Calculated properties

## CaMgSn (No. 129)
r2SCAN results
B/G ratio: 1.34
longitudinal elastic wave velocity (v_l): 4.82 km s⁻¹
shear wave velocity: 2.95 km s⁻¹
mean sound velocity v_m: 3.26 km s⁻¹
T_Debye: 321 K
glass limit of κ_lat: 0.66 W m-1 K-1

## CaPd₄Zn₈ (No. 139)
r2SCAN results
unscreened plasma frequency: 6.23 eV
√⟨v_F²⟩: 7.95 ×10⁵ m/s
resistivity–mean free path product (ρλ): 10.8 ×10⁻¹⁶ Ω m²
ħω_p,min: 4.32 eV
ω_p,max: 7.00 eV
ρλ product along the best axis: 8.70 ×10⁻¹⁶ Ω m²

## Sc₃Pt₂Zn₉ (No. 71)
r2SCAN results
density of states at the Fermi level with spin-orbit coupling: 0.43 per eV per atom
cohesive energy with SOC: 3.05 eV/atom

## LaSnB12 (Fm-3m)
r2SCAN results
shear modulus μ: 107 GPa
elastic modulus: 264 GPa
Poisson's coefficient ν: 0.24
ρ: 4.43 g cm⁻³
B: 168 GPa
universal anisotropic index: 1.7

## Mg₃PdZn (No. 12)
r2SCAN results
PDOS(E_F) of palladium 4d orbitals per eV per atom of Pd: 0.11
PDOS(E_F) of zinc 3d orbitals per eV per atom of Zn: 0.004

## K₃Na₂CuF₉ (No. 11)
r2SCAN results
electronic DOS at the Fermi energy: 0.43 per eV per atom

## dysprosium iodate (No. 14)
r2SCAN results
average net Bader charge per Dy atom: 2.32 e
average net Bader charge per I atom: 2.73 e
average net Bader charge per O atom: -1.17 e

## GeBr₂F₁₀ (No. 14)
r²SCAN+rVV10 results
B/G ratio: 2.29
longitudinal elastic wave velocity (v_l): 2.94 km s⁻¹
shear wave velocity: 1.55 km s⁻¹
mean sound velocity v_m: 1.73 km s⁻¹
T_Debye: 213 K
glass limit of κ_lat: 0.57 W m-1 K-1

## La₄YSb₅ (No. 87)
r²SCAN+rVV10 results
closest Y–Sb contact distance: 3.16 Å
closest La–Sb contact distance: 3.22 Å

## rhodium pentafluoride (No. 15)
r²SCAN+rVV10 results
incompressibility: 27 GPa

## Cs₃Tm₃PuS₈ (No. 166)
r²SCAN+rVV10 results
VB effective density of states at 300 K: 6.8e+19 cm^-3
separation of the two highest valence bands in the VBM spin channel: 0.00 eV
depth of the opposite-spin valence-band top below the VBM: 0.42 eV

## Ba₂BiCl (No. 166)
r²SCAN+rVV10 results
energy offset between the first and second valence bands: 0.00 eV